Q: What does PBEsol on r2SCAN+rVV10 geometries give for a polar o-phase (Pca21) Hf₀.₅Zr₀.₅O₂ (001) film with 6 layers of metal ions and vacuum on both sides (Ps along c, interleaved Hf and Zr atomic layers, each surface carrying 4 H₂O and the positive one donating 1 H⁺ to the negative one, counts per 26 Å² cell) (remark: not checked against measurements; some molecules are loosely bound and turn easily; sensitive to the arrangement of H)?
A: The vacuum level at the polarization's positive face minus that at its negative face is -0.17 eV.

Task: estimate the LDA on r2SCAN+rVV10 geometries result for a polar o-phase (Pca21) ZrO₂ (111) film with 6 layers of metal ions and vacuum on both sides (polar axis: c, cell: 1x2 (92 Å²), adsorbates: OH⁻ (positive face) and H⁺ (negative face), pairs per cell: 2) (remark: not checked against measurements; sensitive to the arrangement of H).
Answer: vacuum level at the polarization's positive face minus that at its negative face 0.22 eV